Simulation summary

1. InGa₂AlSb₄ in P3m1, (112̄0) surface, 8.8 Å thick: PBEsol γ_surf 0.45 J/m2
2. β-WP₂, (010) surface, 5.6 Å thick: r2SCAN (remark: doubtful: it includes the strain energy of another functional's geometry) γ_surf 1.49 J/m2
3. body-centered cubic W, (110) surface, 17.9 Å thick: PBE (remark: doubtful: it includes the strain energy of another functional's geometry) γ_surf 3.20 J/m2; vs expt.: W (Im-3m): mean surface energy = 2.9 J/m² (crystal-vapour)
4. TiNbO₄ in P4̄2₁m, (100) surface, 4.7 Å thick: LDA γ_surf 1.27 J/m2
5. L10 FeNi in P4/mmm, (110) surface, 5.2 Å thick: PBEsol γ_surf 2.75 J/m2
6. PtNiCu₂ in C2/m, (010) surface, 3.9 Å thick: EAM (force field) γ_surf 2.43 J/m2
7. NiPdSi in F-43m, (110) surface, 5.9 Å film: PBEsol (remark: doubtful: it includes the strain energy of another functional's geometry) γ_surf 1.48 J/m2
8. CoNiGeSi in P2₁, (100) surface, 13.7 Å thick: PBE γ_surf 1.07 J/m2
9. YScInN3 in P3m1, (11-20) surface, 5.0 Å film: revPBE (remark: doubtful: it includes the strain energy of another functional's geometry) γ_surf 2.09 J/m2
10. CrAu₃ in Pm3̄m, (111) surface, 4.7 Å thick: SevenNet-0 (machine-learned potential) γ_surf 0.71 J/m2
11. Hf2TiC3 in I4/mmm, (110) surface, 11.3 Å film: vdW-DF-cx (remark: doubtful: it includes the strain energy of another functional's geometry) γ_surf 2.08 J/m2
12. wurtzite BP, (101̄0) surface, 5.5 Å thick: LDA (remark: doubtful: it includes the strain energy of another functional's geometry) γ_surf 1.73 J/m2
13. GeSiO₄ in P2₁, (100) surface, 8.8 Å thick: PET-MAD-S 1.6 (machine-learned potential) γ_surf 1.36 J/m2
14. Li₂BaGa₂ in I4/mmm, (100) surface, 9.9 Å thick: PBEsol γ_surf 0.60 J/m2
15. NbTi in Cmmm, (100) surface, 6.4 Å film: PET-OMat-S (machine-learned potential) γ_surf 1.80 J/m2
16. ZrTiGe2Si2 in C2, (100) surface, 8.7 Å film: PBEsol γ_surf 1.67 J/m2